First-principles data

| formula | space group | theory | result |
|---|---|---|---|
| monoclinic KPuP₂S₇ | P2₁/c, monoclinic | r2SCAN | hole effective mass along c 26 m₀ |
| monoclinic C₅H₁₂F₅N₂P | Cc, monoclinic | r2SCAN+rVV10 | m_h* along b 5.4 m₀; hole effective mass m_h* at 18° to the [101] axis 6.8 m₀; hole effective mass m_h* at 12° to the [10−1] axis 13 m₀ |
| orthorhombic NaAc(CO₃)₂ | Pmc2₁, orthorhombic | r2SCAN | hole effective mass along [100] 2.0 m₀; hole effective mass along c 20 m₀; m_h* along b 32 m₀ |
| rhombohedral Na₄Rh₃VS₈ | R-3m, rhombohedral | r2SCAN | effective hole mass parallel to the ab plane 3.5 m₀ |
| orthorhombic Sr₂ZnSbAs | Cmc2₁, orthorhombic | r2SCAN+rVV10 | hole effective mass along [100] 0.17 m₀; hole effective mass along c 1.2 m₀; m_h* along b 1.3 m₀ |
| orthorhombic BaCu₂CrS₄ | I222, orthorhombic | r2SCAN | m_h* along b 0.68 m₀; hole effective mass along c 0.80 m₀; hole effective mass along [100] 1.7 m₀ |
| triclinic NaCaP₃O₉ | P-1, triclinic | r2SCAN | hole effective mass m_h* at 21° from the b* axis 3.6 m₀; hole effective mass m_h* at 8° to the [101] axis 7.5 m₀; hole effective mass m_h* at 22° to the [10−1] axis 13 m₀ |
| triclinic C₁₂H₁₈Mn₃N₄O₁₈ | P-1, triclinic | r2SCAN+U+rVV10 | m* of holes at 2° from the a-axis 2.6 m₀ |